{"formula": "TaNbMo3", "sg": "R3m", "case": "+3.6% uniaxial strain along [1-100]", "xc": "DFT-PBE", "N(E) within ~0.2 eV of E_F [states/eV per atom]": 0.552, "strain energy [meV atom⁻¹]": 13.47, "uniaxial stress (tension positive) [GPa]": 7.053}
{"formula": "MnMoN2", "sg": "P-6m2", "case": "with the lattice vectors of WMoN2", "xc": "PW91", "N(E) within ~0.2 eV of E_F [states/eV per atom]": 0.829, "mean carrier speed at the Fermi energy [10⁵ m/s]": 1.654, "DOS spin polarization near E_F [%]": 12.65, "max. atomic spin moment m_s [μ_B]": 3.658}
{"formula": "CuBeCl4", "sg": "P-4m2", "xc": "DFT-r2SCAN", "N(E) within ~0.2 eV of E_F [states/eV per atom]": 0.320, "DOS spin polarization near E_F [%]": -80.39, "max. atomic spin moment m_s [μ_B]": 0.533}
{"formula": "Fe3Rh", "sg": "Fm-3m", "xc": "r2SCAN+rVV10", "N(E) within ~0.2 eV of E_F [states/eV per atom]": 0.320, "mean carrier speed at the Fermi energy [10⁵ m/s]": 5.719, "DOS spin polarization near E_F [%]": -36.74, "max. atomic spin moment m_s [μ_B]": 3.018}
{"formula": "Li2ZrMoO4", "sg": "P-6m2", "case": "biaxial ε_∥ = -1.5%, (0001) plane", "xc": "DFT-PBE", "N(E) within ~0.2 eV of E_F [states/eV per atom]": 0.570}
{"formula": "B33 ZrNi", "case": "under biaxial strain of -2.4% in the (001) plane, other dimensions fixed", "xc": "DFT-PBEsol", "N(E) within ~0.2 eV of E_F [states/eV per atom]": 0.717, "mean carrier speed at the Fermi energy [10⁵ m/s]": 3.023, "strain energy [meV atom⁻¹]": 19.82, "mean biaxial stress (tension positive) [GPa]": -8.421}
{"formula": "Be3InPAs2", "sg": "P-6m2", "xc": "revPBE", "N(E) within ~0.2 eV of E_F [states/eV per atom]": 0.300}
{"formula": "HfTiB2", "sg": "Pmc21", "case": "-4.5% biaxial strain in the (001) plane, other dimensions held", "xc": "DFT-PBE", "N(E) within ~0.2 eV of E_F [states/eV per atom]": 0.491, "strain energy [meV atom⁻¹]": 83.16, "mean biaxial stress (tension positive) [GPa]": -27.63}
{"formula": "ordered Mg0.25Hg0.5Zn0.25O", "sg": "Pmmm", "xc": "DFT-r2SCAN", "N(E) within ~0.2 eV of E_F [states/eV per atom]": 0.122}
{"formula": "γ-nickel", "xc": "optB86b-vdW", "N(E) within ~0.2 eV of E_F [states/eV per atom]": 1.676, "mean carrier speed at the Fermi energy [10⁵ m/s]": 2.777, "DOS spin polarization near E_F [%]": -79.54, "isotropic shear modulus μ (Hill approximation) [GPa]": 97.66, "VRH-averaged elastic modulus E [GPa]": 253.9, "single-crystal elastic constant C11 [GPa]": 291.8, "experiment": "shear modulus = 76 GPa (fcc), Young's modulus = 214 GPa (fcc), C11 = 244 GPa (fcc, single crystal)"}
{"formula": "LiMgAuSn", "sg": "F-43m", "xc": "DFT-PBE", "N(E) within ~0.2 eV of E_F [states/eV per atom]": 0.193, "mean carrier speed at the Fermi energy [10⁵ m/s]": 8.298, "isotropic shear modulus μ (Hill approximation) [GPa]": 17.57, "VRH-averaged elastic modulus E [GPa]": 48.47, "single-crystal elastic constant C11 [GPa]": 71.94, "single-crystal elastic constant C12 [GPa]": 64.79}
{"formula": "Cu2NF", "sg": "P-4m2", "case": "under uniaxial strain of +2.4% in the [110] direction", "xc": "DFT (LDA)", "N(E) within ~0.2 eV of E_F [states/eV per atom]": 0.330, "mean carrier speed at the Fermi energy [10⁵ m/s]": 3.495}